First-principles data

Q: What does rVV10 give for CSe2 (P42/mnm)?
A: The G_Hill is 2.08 GPa, the Hill-averaged Young's modulus is 5.74 GPa, the C11 is 8.33 GPa, the C12 is 7.15 GPa and the C13 is 7.88 GPa.